Simulation summary

HgCdP4 (Pc) was studied in r²SCAN, where its ε∞ (r2SCAN) equals 10.14.
Within HSE, monoclinic Na2Ti2O4(OH)2·H2O (No. 3) is found to have a calculated VBM–CBM gap of 3.57 eV.
orthorhombic potassium magnesium scandium telluride (KMgScTe3) (No. 63) was studied in r²SCAN, where its ion-clamped dielectric constant equals 6.40, its wavenumber of the softest optical phonon equals 35 cm-1, its highest Γ-point phonon frequency including LO–TO splitting equals 304 cm-1, its max. principal BEC of Sc equals 4.92 e and its maximum principal refractive index n_max equals 2.70.
Within QSGW, tetragonal potassium lithium vanadium oxide (K2LiVO4) (No. 82) is found to have a calculated VBM–CBM gap of 8.01 eV.
rhombohedral Li2Si4O9 (lithium tetrasilicate) (No. 148) was studied in r²SCAN+rVV10, where its calculated density equals 2.18 g/cm3, its E_hull (compound itself excluded from the hull) equals 44 meV atom⁻¹ and its cohesive energy of the solid equals 6.11 eV per atom.
hexagonal Y-Au-Al compound YAu2Al (No. 194) was studied in GGA-PBE, where its calculated density equals 10.36 g/cm3, its E_hull (compound itself excluded from the hull) equals 11 meV atom⁻¹, its cohesive energy of the solid equals 4.20 eV per atom and its D(EF) equals 0.50 per eV per atom.
When BiF3 (phase not stated) is measured, the density is 8.3 g/cm³. hexagonal BiF3 (bismuth fluoride) (No. 194) was studied in GGA-PBEsol, where its calculated density equals 8.62 g/cm3.
Within r²SCAN+rVV10, rhombohedral lithium vanadium tungsten oxide (LiVWO6) (No. 146) is found to have a calculated density of 5.82 g/cm3 and a cohesive energy of the solid of 5.99 eV per atom.
Within r²SCAN+rVV10, monoclinic LiSCN (lithium rhodanide) (No. 12) is found to have a calculated density of 1.68 g/cm3, an E_hull (compound itself excluded from the hull) of 149 meV atom⁻¹ and a cohesive energy of the solid of 4.73 eV per atom.
hexagonal neodymium titanium arsenide (Nd3TiAs5) (No. 193) was studied in r²SCAN+rVV10, from the Fermi surface, where its direction-averaged plasma frequency equals 3.32 eV.
When SrAl4O7 (C2/c) is measured, the optical gap is 5.11 eV (powder, doped with 15% Dy3+, combustion synthesis, UV absorption). Within DD-r²SCANH with spin-orbit coupling, SrAl4O7 (C2/c) is found to have a calculated VBM–CBM gap of 7.78 eV.
tetragonal strontium gallium niobium oxide (Sr2GaNbO6) (No. 87) was studied in r²SCAN, where its calculated density equals 5.88 g/cm3, its E_hull (compound itself excluded from the hull) equals -28 meV atom⁻¹ and its cohesive energy of the solid equals 5.97 eV per atom.
Within r²SCAN+D4, BiCdO2I (P21/m) is found to have a net magnetic moment μ of 0.00 Bohr magnetons per atom.
monoclinic lithium beryllium nitride (LiBeN) (No. 14) was studied in a learned potential, harmonic, on a structure that the potential relaxed and DFT didn't, where its lowest Γ-point optical phonon frequency from a machine-learned potential (negative if imaginary) equals 287 cm-1, its maximum phonon frequency at Γ from a machine-learned interatomic potential (no NAC) equals 1046 cm-1, its MLIP-predicted frequency of the softest cell-doubling mode (negative for an unstable mode) equals 160 cm-1, its MLIP minimum phonon frequency ω_min (negative if imaginary, otherwise 0) equals 0 cm-1, its highest phonon wavenumber calculated with a machine-learning force field equals 1188 cm-1 and its average phonon frequency from a machine-learning interatomic potential equals 553 cm-1.
Within r²SCAN, tetragonal Ag-Pb compound AgPb2 (No. 140) is found to have a calculated density of 11.09 g/cm3, a cohesive energy of the solid of 2.82 eV per atom and a D(EF) of 0.381 per eV per atom.
Within r²SCAN+rVV10, for one domain at 0 K, tetragonal Ba2H2ICl (No. 99) is found to have a magnitude of the longitudinal piezoelectric coefficient d33 along c of 20.0 pC/N.
tetragonal strontium nickel germanide (SrNiGe3) (No. 107) was studied in r²SCAN, where its ρph(300 K) along the best-conducting direction (r2SCAN) equals 17.77 uOhm cm, its resistivity ratio of the least conductive to the most conductive direction at the r2SCAN level equals 1.55, its electron-phonon resistivity at 77 K in the Ziman approximation equals 3.26 uOhm cm, its r2SCAN phonon-limited TCR at 300 K equals 0.36 % per K, its Drude momentum relaxation time at T = 300 K calculated with r²SCAN equals 10.5 fs and its plasma energy ħω_p (r2SCAN) equals 4.82 eV.
LiAlF4 (Cccm) (gap: HSE06, wavelength: 589, thickness: 500) was studied in r²SCAN with independent particles and HSE06's gap, at long wavelengths, where its index of refraction n(λ → ∞) at the independent-particle level equals 1.32 and its independent-particle birefringence Δn in the long-wavelength limit equals 0.005.
cubic La-Th compound LaTh3 (No. 221) was studied in r²SCAN+rVV10, where its calculated density equals 10.88 g/cm3, its E_hull (compound itself excluded from the hull) equals 42 meV atom⁻¹, its cohesive energy of the solid equals 5.78 eV per atom and its D(EF) equals 1.14 per eV per atom.
Within r²SCAN, tetragonal K2(N3)I (No. 127) is found to have a net magnetic moment μ of 0.00 Bohr magnetons per atom.
Within HSE, orthorhombic NaNb2O4Br3 (No. 35) is found to have a calculated VBM–CBM gap of 1.59 eV.
orthorhombic HfO(ClO2)2 (No. 20) was studied in r²SCAN, where its average volume per atom equals 17.7 Å^3/atom.
Within r²SCAN, rhombohedral Zr2CO (No. 166) is found to have a net magnetic moment μ of 0.00 Bohr magnetons per atom.
Measurements on NaSbTe2 (cubic, Fm-3m) find a density of 5.24 g/cm³ (X-ray density, metastable, quenched). Within r²SCAN+rVV10, rhombohedral NaSbTe2 (No. 166) is found to have a calculated density of 5.36 g/cm3, an E_hull (compound itself excluded from the hull) of -30 meV atom⁻¹ and a cohesive energy of the solid of 2.77 eV per atom.